{"formula": "Ti4BaO9", "sg": "Pmmn, orthorhombic", "xc": "hybrid DFT (HSE06)", "net magnetization [Bohr magnetons per atom]": 0.00}
{"formula": "NbCuTe2", "sg": "P21/m, monoclinic", "xc": "r2SCAN+rVV10", "density ρ [g/cm3]": 7.67, "E_hull (compound itself excluded from the hull) [meV/atom]": 4, "crystal binding energy relative to isolated atoms [eV atom⁻¹]": 4.38, "Fermi-level density of states [per eV per atom]": 0.33}